Calculated properties

With r²SCAN on r²SCAN+rVV10 geometries, we obtain for the reaction Ti-O + NH3 → Ti-NH2 + H-O of one molecule with one Ti-O bond in amorphous-phase TiO2 (lowest among the bonds of this kind examined) (remark: barely checked against measurements; a learned potential made the glass; probably about 0.2 eV too low, to judge by coupled cluster on molecules; the search is unsure in glasses with a metal; the attacked bond doesn't fully break) a transition-state energy (relative to the free gas and the empty glass) of 0.82 eV.
Calculations on Re adatom on a free-standing 1H-TaS2 monolayer with a V_S2 column vacancy (top and bottom S of the same column missing) with RPBE on rev-vdW-DF2 geometries (remark: not checked against measurements) yield a barrier to pass through the sheet from where it lands of 2.59 eV.
With r²SCAN, we obtain for the Σ3 (771)/(113)[1-10] asymmetric tilt grain boundary in fcc Au (remark: this method missed its lab check) a grain boundary energy of 0.177 J/m² and an excess volume per area of 0.17 Å.
With harmonic transition-state theory on r²SCAN+rVV10//rev-vdW-DF2, we obtain for the reaction Mo((CH3)3CN)2(NH2)* → Mo((CH3)3CN)2(NH)* + H* on Mo/N-terminated β-Mo2N(001) (remark: the same calculation in rev-vdW-DF2 missed its lab check on barriers; the program warned about an electronic state) a log10 of the forward rate constant in s⁻¹ (200 °C) of 3.0, a log10 of the forward rate constant in s⁻¹ (300 °C) of 4.9, a log10 of the forward rate constant in s⁻¹ (400 °C) of 6.3 and a log10 of the backward rate constant in s⁻¹ (300 °C, per site at unit coverages) of 2.1.
With rev-vdW-DF2, we obtain for Cp adsorbed on Si-terminated C54-TiSi2(111) precovered with 8.8 Si per nm² (surface cell area 1.36 nm²) a net Bader charge on the adsorbate of -1.68 e, a work function change on adsorption of -0.44 eV and a highest harmonic wavenumber of the adsorbate of 3106 cm-1.
With r²SCAN, we obtain for an In atom (bonded to 5 O; to 6 O without the defect; 2.50 Å from the defect) at an O vacancy (charge +2; the missing O was bonded to 2 In and 1 Zn; nearest metals In at 2.2 Å, In at 2.5 Å, Zn at 2.7 Å, Ga at 3.4 Å and Ga at 3.5 Å) in amorphous In-Ga-Zn-O (In:Ga:Zn = 1:3:2) (remark: such values missed their lab check, which had only other elements; a learned potential made the glass; includes a lasting rearrangement of the glass) a quadrupole coupling C_Q of ¹¹⁵In of -150 MHz and a field-gradient asymmetry η of 0.37.
With harmonic transition-state theory on r²SCAN+rVV10//rev-vdW-DF2, we obtain for the reaction SiH2SiH2* → 2 SiH2* on Si-terminated MnP-type RhSi(011) (axes b < a < c) (remark: the same calculation in rev-vdW-DF2 missed its lab check on barriers) a log10 of the forward rate constant in s⁻¹ (200 °C) of 7.4, a log10 of the forward rate constant in s⁻¹ (300 °C) of 8.5, a log10 of the forward rate constant in s⁻¹ (400 °C) of 9.2 and a log10 of the backward rate constant in s⁻¹ (300 °C, per site at unit coverages) of 5.4.
With PBEsol, we obtain for wurtzite GaN with Ca on 4.17% of the cation sites and Zr on 4.17% of the cation sites (stress-free, one quasi-random Ga44Ca2Zr2N48 cell) (remark: not checked against measurements) a longitudinal sound speed along c at open circuit of 7.49 km/s.
With r²SCAN-D4//PBE0-D3(BJ), we obtain for the gas-phase reaction V(SiMe3)Cl3 → VCl3 + SiMe3 (remark: not checked against measurements) a bond dissociation enthalpy at 298 K of 168.9 kJ/mol.
With r²SCAN on r²SCAN+rVV10 geometries, we obtain for a surface O atom (bonded to 3 Y, and to Hf of the adsorbate; 0.5 Å below the adsorbate-free surface's top heavy atom) beside the adsorbed product of the step O-H* + HfCl4 → O-HfCl3* + HCl on hydroxylated (111) surface of bixbyite-type Y2O3 with a bridging OH coverage of 3.1 nm⁻² (coverage = 0.52/nm2) (remark: the product may have lower forms) a Bader charge of O (ground state) of -1.34 e and a Bader charge of O (with the core hole, counting its charge) of -0.81 e.
Calculations on a tungsten-for-hafnium substitution in monoclinic HfO2 (space group P21/c) with HSE06 (remark: spin-orbit coupling matters here, and is left out; less sure for a partly filled d or f shell; the host's gap may be too narrow) yield a transition level above valence band (+2/+1) of 2.81 eV, a transition level below conduction band (+2/+1) of 2.87 eV, a transition level above valence band (+1/0) of 3.46 eV and a transition level below conduction band (+1/0) of 2.22 eV.
Calculations on an In atom (bonded to 5 O at 2.03 to 2.22 Å) in amorphous In-Ga-Zn-O (In:Ga:Zn = 2:1:1) (defect-free quenched configuration #1) with r²SCAN (remark: such values missed their lab check, which had only other elements; a learned potential made the glass) yield a quadrupole coupling C_Q of ¹¹⁵In of -201 MHz and a field-gradient asymmetry η of 0.51.
With binary-encounter-Bethe (BEB) theory on Hartree-Fock orbitals with an ωB97M-V threshold, we obtain for gaseous CS2 (name: carbon disulfide) a peak total electron-impact ionization cross section of 8.39 Å².
With r²SCAN+rVV10, we obtain for an inhibitor layer of tris(dimethylamino)(methyl)silane (bound by SiMe(NMe2)3 → SiC5H15N2* + C2H6N*) on bare Mo(110) (1.54 nm² cell) (remark: this method missed its lab check on layers' densities and losses) a reaction energy per added molecule (from 0 to 0.7 per nm²) of -3.69 eV, a reaction energy per added molecule (from 0.7 to 1.3 per nm²) of -3.00 eV and a reaction energy per added molecule (from 1.3 to 2 per nm²) of 2.57 eV.
Calculations on a Hf atom (in C6H18HfN3; bonded to 3 N, and to Ge of the surface) of the adsorbed product of the step Ge-H* + Hf(NMe2)4 → Ge-Hf(NMe2)3* + HNMe2 on Ge(100)-(2×1):H with H–Ge–Ge–H dimers (coverage = 0.78/nm2) with r²SCAN ΔSCF on r²SCAN+rVV10 geometries (remark: not checked against measurements; the product may have lower forms; less sure, as electrons probably drifted into a level that the hole pulls down; less sure for a transition metal in a compound) yield a core-level Hf 4f7/2 binding-energy shift (relative to Hf bonded to 4 N in gaseous Hf(NMe2)4) of -0.15 eV and a final-state (screening) part of the Hf 4f7/2 shift (relative to Hf bonded to 4 N in gaseous Hf(NMe2)4) of -1.48 eV.
Calculations on the N-terminated rock-salt TaN(111) / C11b MoSi2(110) junction (listed from the bottom up, matched at 7:3 surface cells, strained by up to 2.6%, each crystal's close-packed rows turned from the last one's by 19°) with r²SCAN (remark: this method missed its lab check; an idealized interface) yield a work of adhesion (between the lower TaN and the upper MoSi2) of 1.08 J/m².
With r²SCAN + SOC, we obtain for filled skutterudite LaRu4Sb12 (DFT-r2SCAN optimised crystal structure) a ballistic conductance per area (across the (001) plane) of 0.189 ×10¹⁵ S/m², a ballistic conductance per area (across the (110) plane) of 0.194 ×10¹⁵ S/m² and a ballistic conductance per area (across the (111) plane) of 0.195 ×10¹⁵ S/m².
With B2GP-PLYP-D3(BJ)//ωB97X-D3(BJ), we obtain for gaseous VCl3(SMe) (name: trichloro(methanethiolato)vanadium) (remark: not checked against measurements; spin-contaminated; an electronic state is unsure) an anion vertical detachment energy of 4.41 eV.
With r²SCAN ΔSCF on r²SCAN+rVV10 geometries, we obtain for a C atom (in C5H7O2; bonded to 3 H and C; one of 2 alike) of reacted acetylacetone (enol) (split into C5H7O2 (on Zr) and H (on O)) on pristine (-111) facet of m-ZrO2 (coverage = 0.75/nm2) (remark: not checked against measurements; other products may be lower) a core-level C 1s binding-energy shift (relative to C bonded to 3 H and C in gaseous Hacac, 1.50 Å from its heavy neighbour) of -0.75 eV, an initial-state part of the C 1s shift (relative to C bonded to 3 H and C in gaseous Hacac, 1.50 Å from its heavy neighbour) of 0.43 eV and a final-state (screening) part of the C 1s shift (relative to C bonded to 3 H and C in gaseous Hacac, 1.50 Å from its heavy neighbour) of -1.18 eV.
Calculations on CaIrSi3 (space group I4mm) (r2SCAN structure) with r²SCAN + SOC + Boltzmann transport with a constant mean free path (remark: the same calculation in r2SCAN missed its lab check) yield an apparent carrier density from the size of the mean Hall coefficient at 295 K of 3.90 ×10²² cm⁻³ and a Hall mobility at 295 K per nm of mean free path of 1.00 cm²/(V s).
With ωB97M-V//r²SCAN+rVV10, we obtain for the reaction O-H* + Ru(EtCp)2 → O-Ru(EtCp)* + EtCpH (Ru(EtCp)2 = bis(ethylcyclopentadienyl)ruthenium) at a full inhibitor layer of acetylacetone (enol) (bound by Hacac + OH* → C5H7O2* + H2O; 3.6 per nm²), less one molecule per cell, on amorphous Al2O3 surface bearing 7.2 OH groups per nm² (1.11 nm² supercell) (remark: not checked against measurements; one patch of a glass that a learned potential made; the slab has a lower form) a reaction energy (from the separated reactants to the adsorbed products) of 1.90 eV.
Calculations on a Ga atom (bonded to 5 O at 1.83 to 2.04 Å) in low-density a-InGaZnO4 model with ρ = 5.24 g·cm⁻³ (defect-free quenched configuration #3) with r²SCAN (remark: such values missed their lab check; a learned potential made the glass) yield a quadrupole coupling C_Q of ⁷¹Ga of -25.2 MHz and a field-gradient asymmetry η of 0.45.
Calculations on one He atom in SiO2 glass with six Si atoms per OH group (represented by Si36O75H6) (at the bottleneck of one cell, in a ring of 11 Si and 11 O atoms, centered 1.54 Å from the nearest atom of the unperturbed glass, shortest contact He–H 1.78 Å) with rev-vdW-DF2 on r²SCAN+rVV10 geometries (remark: not checked against measurements; the glass is a bond-switching model) yield a barrier to permeation (highest point of the easiest path through the glass, relative to the free gas) of 0.27 eV and a barrier to diffusion (highest point of the easiest path through the glass, relative to the lowest site) of 0.32 eV.
Calculations on the reaction Cl* + H* → HCl(g) (recombinative desorption) at the two atoms of one dimer (C-Cl and C-H) on otherwise H-covered diamond(001)-2×1 (1.01 nm² cell) with HSE06-D3(BJ)//r²SCAN+rVV10 (remark: not checked against measurements) yield a reaction energy (to the separated products) of 3.33 eV.